Computed values

When InGaAlSb3 (Imm2) is calculated with PET-MAD-S 1.6 (machine-learned potential), the lowest optical phonon at the zone centre (negative if imaginary) is 46.99 cm⁻¹.
We ran r²SCAN on Ag2CuAl (Pmm2) (fixed Ag2CuSn cell) and found that its density of states within about 0.2 eV of the Fermi level is 0.322 states/eV per atom.
When HFeO2 (C2/c) is calculated with LDA, the largest spin moment on one atom is 3.817 μB. In the lab, HFeO2 (α (goethite), Pnma) shows an ordered moment of 4 μB (for Fe).
When SnWSe4 (P2/m) is calculated with LDA, the density of states within about 0.2 eV of the Fermi level is 0.395 states/eV per atom.